reaction Ru(Me-amd)2(CO)2* → Ru(CH3NC(CH3)NCH2)(Me-amd)(CO)2* + H* on Ru(0001) precovered with 5.0 O per nm², 1.59 nm² cell, Me-amd: N,N'-dimethylacetamidinate by harmonic transition-state theory on optB88-vdW//rev-vdW-DF2 (remark: the same calculation in rev-vdW-DF2 missed its lab check on clean surfaces' barriers; may be too fast, as any rise to the separated fragments isn't counted) -> log10 of the rate constant of the forward reaction in s⁻¹ at 200 °C 5.4, log10 of the rate constant of the forward reaction in s⁻¹ at 300 °C 6.8, log10 of the rate constant of the forward reaction in s⁻¹ at 400 °C 7.7, log10(reaction probability per collision from the gas) at 300 °C, site blocking by the layer ignored 0.0
elementary step Ta(CO)4(ad) → Ta(CO)3(ad) + CO(ad) on ε-TaN(10-11) terminated by N atoms by harmonic transition-state theory on RPBE//rev-vdW-DF2 -> log10 of the rate constant of the forward reaction in s⁻¹ at 200 °C 7.4, log10 of the rate constant of the forward reaction in s⁻¹ at 300 °C 8.2, log10 of the rate constant of the forward reaction in s⁻¹ at 400 °C 8.8, 300 °C reverse rate constant per site at unit coverages, log10(k/s⁻¹) 8.1
dissociation of adsorbed CH2N into adsorbed HCN and H on Mo/Si-terminated tetragonal MoSi2(110) by harmonic transition-state theory on rev-vdW-DF2 (remark: this method missed its lab check on barriers) -> log10 of the rate constant of the forward reaction in s⁻¹ at 200 °C 3.3, log10 of the rate constant of the forward reaction in s⁻¹ at 300 °C 5.0, log10 of the rate constant of the forward reaction in s⁻¹ at 400 °C 6.2, 300 °C reverse rate constant per site at unit coverages, log10(k/s⁻¹) 6.2
the reaction OCHNCHC(O)O* → OCHNCHCO* + O* on Cu(111) by harmonic transition-state theory on rev-vdW-DF2 (remark: this method missed its lab check on barriers) -> log10 of the rate constant of the forward reaction in s⁻¹ at 200 °C 3.4, log10 of the rate constant of the forward reaction in s⁻¹ at 300 °C 5.2, log10 of the rate constant of the forward reaction in s⁻¹ at 400 °C 6.4, 300 °C reverse rate constant per site at unit coverages, log10(k/s⁻¹) 10.8